At the r2SCAN level, the Tiᵢ defect in tetragonal ZrSiO₄ in I4₁/amd shows a distance from the Ti atom to its nearest neighbour, O (charge +4) of 1.75 Å, a distance from the Ti atom to its nearest neighbour, O (charge +3) of 1.97 Å, a distance from the Ti atom to its nearest neighbour, O (charge +2) of 2.04 Å, a distance from the Ti atom to its nearest neighbour, O (charge -1) of 2.01 Å and a distance from the Ti atom to its nearest neighbour, O (charge -2) of 2.04 Å.